We ran r2SCAN+SOC on substitutional Cd on the In site in WPt6In [P4/mmm, no. 123] (1 of 4 replaced) (remark: doubtful: it includes the strain energy of another functional's geometry) and found that its substitutional energy is 0.16 eV.
When substitutional Li on the vanadium site in α-V2O5 (1 of 8 replaced) is calculated with HSE06, the substitutional energy is 6.29 eV.
When HfTiIr2Ni4Ge4 [I4mm] is calculated with HSE06, the average volume per atom is 13.8 Å3/atom.
When the (110) surface of TaMo3 [Fm-3m] (8.9 Å film) is calculated with EAM (force field), the γ_surf is 2.21 J m⁻².